Simulation summary

a Ge dangling bond (backed by three O) with added Cl near the interface of nitrided GeO2 on Ge(001), 5.1 Å into the amorphous GeO2 from interface 1
functional: HSE06
remark: one site in one model; the site was built around H, so may be tight; a lower structure may be missing; not checked against measurements
detachment energy of chlorine as a free atom, with the charge state staying at 0: 3.67 eV
chlorine binding energy referenced to the free atom for a Fermi level at the germanium conduction band edge (positive when bound): 3.42 eV

O vacancy with added Cl near the Al2O3/Al0.25Ga0.75N(0001) interface, interface 1 between Al0.25Ga0.75N (Ga face, (0001)) and amorphous Al2O3, 0.8 Å into the Al2O3
functional: HISS
remark: one site in one model; a nearby site is lower; a lower state of another sort isn't counted; a lower structure may be missing; not checked against measurements
binding energy relative to an isolated Cl atom (positive if bound) with the Fermi level at the valence band maximum of Al0.25Ga0.75N: 0.10 eV
BE w.r.t. free Cl atom (positive = bound, midgap E_F in Al0.25Ga0.75N): 2.40 eV